Computed values

Task: estimate the HSE06 result for VP3 [Imm2, No. 44].
Answer: theoretical band gap Eg 0.00 eV